First-principles data

Compound & Case & Functional & Remark & Smallest interatomic distance between non-bonded adsorbate C and surface O atoms [Å] & Largest Δr(C–F) upon adsorption [Å] \\
\hline
CF2 on amorphous SiO2 with fluorine at 4.1 per nm² & coverage 0.69 per nm², intact & r2SCAN+rVV10 & one small patch, and a learned potential made the glass; the surface is metastable, as it has a lower form; at best metastable, as a reacted form is lower in r2SCAN+rVV10 & 2.89 & -0.004 \\